Simulation summary

PbSn4S5 (I4/mmm), +1.5% biaxial strain in the (001) plane, other dimensions held / PET-OMAD-S (machine-learned potential) / elastic strain energy: 5.121 meV atom⁻¹ / mean in-plane normal stress in the tension-positive convention: 2.143 GPa
PdNiGe2 (Pmc2_1), on the lattice of PdNiSi2 / DFT (PBE) / calculated bandgap: 0.0 eV
ordered Cs0.5Rb0.5LuSe2 (P1) / SevenNet-l3i5 (machine-learned potential) / compression modulus: 35 GPa
PbMgZr2O6 (R3m) / SevenNet-0 (machine-learned potential) / formation energy: -2.6 eV per atom
GeBi2Sb2Te7 (P3m1) / rev-vdW-DF2 / volume per atom: 32 Å3/atom
SnGeS4 (I-4) / PBE0@PBE / calculated lowest direct band-gap energy E_dir: 3.772 eV
Zr2Ta2WRe (C2/m) / DFT (PBE) / density of states within about 0.2 eV of the Fermi energy: 0.635 states/eV per atom
IrCoNiSi6 (I4mm) / PET-OMat-S (machine-learned potential) / volume per atom: 14 Å3/atom
monoclinic NaOH, +2.25% biaxial strain in the (010) plane, other dimensions held / DFT (PBEsol) (remark: doubtful) / direction-averaged hole mass m_h (harmonic mean): 1.306 mₑ
RbNbO3 (P4mm) / DFT (PBE) (remark: without LO-TO splitting) / highest-frequency Γ mode without LO–TO splitting: 838 1/cm
Sc2GaAl3N6 (Cm), +1% uniaxial strain along [100], other dimensions held / DFT (PBEsol) / m_e*: 0.44 mₑ
ZrTaCu2 (Pmma) / EAM (force field) (remark: doubtful: it relaxed to a cell whose proportions differ from the given one's by over 8%) / frequency of the lowest Γ-point optical mode (negative values denote imaginary frequencies): -54.88 1/cm